## a-SiO₂ with 4.1 OH/nm², reaction O-H* + O-SnCl3* → (O)2SnCl2* + HCl (later ligand exchange; following O-H* + SnCl4 → O-SnCl3* + HCl; the grafted Sn is bonded to one O and one OH of the surface), slab model with a 1.45 nm² lateral cell
ωB97M-V//r²SCAN+rVV10 with a CCSD(T) cluster correction results
remark: not checked against measurements; one patch of a glass that a learned potential made
reaction energy with products at infinite separation: 0.82 eV
E_rxn, adsorbed final state, no desorption: 0.48 eV
energy of desorption of the gaseous product: 0.34 eV

## diamond cubic Si [Fd-3m], Al on Si's site next to interstitial C, net spin 0 μB at charge +1 and 1 μB at charge 0, in a metastable form at charge 0
DFT (r2SCAN) results
remark: it has rearranged away from the named sites; the same atoms are lower as another defect; this method missed its lab check
donor level (+1/0) above E_v: 0.28 eV
donor level (+1/0) below E_c: 0.50 eV

## free-standing (101) slab of polar orthorhombic (Pca21) Hf₀.₅Zr₀.₅O₂ with 6 cation layers, clean slab, c as the polar axis, Hf layers alternating with Zr layers
r²SCAN+rVV10 results
remark: not checked against measurements; it may have no barrier to the lower form; only metastable
E_vac(P+ face) − E_vac(P− face): -0.90 eV

## a-In–Ga–Zn–O with cation ratio In:Ga:Zn = 10:1:1, O atom (bonded to 3 In; 3.89 Å from the defect) at interstitial H (charge -1; as a hydroxyl; nearest metals In at 2.5 Å, In at 2.7 Å, In at 2.8 Å, Ga at 2.8 Å and Ga at 2.9 Å)
LAK on r²SCAN geometries results
remark: such values missed their lab check; a learned potential made the glass; it may ionize in a larger cell; metals trap two of the electrons, and in HSE06 such forms are almost never as stable as charge +1
¹⁷O quadrupolar coupling constant C_Q: 3.64 MHz

## solution equilibrium [Cr(C₂H₈NO)(OH)(H₂O)₄]^3+ + C₂H₇NO <=> [Cr(C₂H₇NO)(C₂H₈NO)(OH)(H₂O)₂]^3+ + 2 H₂O with water as the solvent, ligand, in any protonation state: ethanolamine
r²SCAN-D4/SMD//B3LYP-D4 with 12 explicit outer waters results
remark: the same calculation in ωB97M-V/SMD missed its lab check; the method's mean absolute error on like measurements is 2.9 log units
log K for binding at 25 °C: 6.2

## arsenic vacancy (V_As) in the vicinity of the Al₂O₃/In₀.₅Ga₀.₅As(110) interface, depth 9.1 Å into In₀.₅Ga₀.₅As from interface 2 (bottom In₀.₅Ga₀.₅As(110)/Al₂O₃ interface), bonded to 2 Ga and 2 In
hybrid DFT (HSE06) results
remark: one site in one model; one charge is only metastable; the defect moves or rebonds away from this site; this method missed its lab check; includes rebonding
total mass-weighted displacement, -1/-3: 19.9 amu^½ Å

## a single Ir adatom on Al(111) under 3% of biaxial tension
RPBE results
remark: the same calculation in r2SCAN+rVV10 missed its lab check on metal adatoms; the adatom is metastable, as it's lower once it enters or rearranges the surface; it's partly embedded in the top layer
adsorption energy relative to the free atom (negative = bound): -6.832 eV

## ScF₃(100) surface at a six-coordinate site, reaction Sc(CO)* + 3 F* → Sc vacancy + ScF3(CO)(g) at a top Sc atom (originally bonded to 6 F), periodic surface cell, 1.62 nm² in area
rev-vdW-DF2//r²SCAN+rVV10 results
remark: not checked against measurements; a state may be metastable; includes a rearrangement of the surface; the vacancy's form may be peculiar to r2SCAN+rVV10
E_des of the etch product: 4.00 eV

## NH₂/NH-terminated β-Si₃N₄(0001) (6.0 NH₂/nm², 6.0 NH/nm²), etch step (*N)SiF3 + HCl(g) + NH3(g) → *NH + NH3(g) + SiClF3(g) (HCl breaking the last Si-N back bond, with NH3 as the proton's relay; once the site has reacted with 2 HF), simulation box with 1.50 nm² in-plane area
transition-state theory on HSE06-D3(BJ)//r²SCAN+rVV10 results
remark: r2SCAN+rVV10 missed its lab check on barriers; a higher saddle may lie on the way; a proton is already shared or passed in the adsorbed state; the products lie above the transition state
log10 k (k in s⁻¹, reaction from the adsorbed state, 25 °C): -11.1
log10 k (k in s⁻¹, reaction from the adsorbed state, 250 °C): -1.0
log10 k (k in s⁻¹, reaction from the adsorbed state, 600 °C): 4.3

## Hf(NMe2)4 adsorbed on fluorinated anatase TiO2(001), with 4.7 terminal F per nm², coverage 0.78 per nm², reacted: split into HfC6H18N3 (on F, O and Ti) and C2H6N (on Ti), 1 Hf-N bond opened
HSE06-D3//r²SCAN+rVV10 results
remark: not checked against measurements; the real surface's reconstruction is left out; other products may be lower
reactive adsorption energy from the gas (negative if exothermic): -3.28 eV

## elementary reaction AlH2(Cp)* → AlH(Cp)* + H* at the Al/Ru-terminated (110) face of RuAl
rev-vdW-DF2 results
aluminum-hydrogen distance in the activated complex (bond being broken): 2.44 Å
absolute value of the transition-state imaginary frequency, frozen slab: 260 cm⁻¹
net atomic Bader charges summed over the adsorbate in the transition state: -0.07 e
ΔZPE‡ (forward): -0.02 eV

## bare AlN(10-10), C atom (bonded to 3 H and Si; one of 6 alike) of intact adsorbed SiMe3(NHSiMe3), coverage 0.59 per nm²
PBEsol ΔSCF on r²SCAN+rVV10 geometries results
remark: not checked against measurements; at best metastable, as a reacted form is lower
core-level C 1s binding-energy shift (relative to C bonded to 3 H and Si in gaseous SiMe3(NHSiMe3)): 0.51 eV